Calculated properties

CdGa2S4 [#227] was studied in DFT-PBEsol, where its elastic stiffness coefficient c44 equals 48.63 GPa, its Hill-averaged Poisson ratio equals 0.352, its longitudinal wave velocity of the polycrystalline aggregate equals 5.101 km/s, its transverse acoustic velocity v_T in polycrystalline form equals 2.436 km/s and its Debye temperature from elastic constants equals 301.0 K. Measurements on CdGa2S4 (phase not stated) find a Debye temperature of 394 K (100 K, calorimetric, effective value from heat capacity at the stated temperature).
CuCo2Ni [#166] was studied in EAM (force field), where its elastic stiffness coefficient c44 equals 57.59 GPa, its Hill-averaged Poisson ratio equals 0.315, its longitudinal wave velocity of the polycrystalline aggregate equals 5.319 km/s, its transverse acoustic velocity v_T in polycrystalline form equals 2.765 km/s and its Debye temperature from elastic constants equals 411.4 K.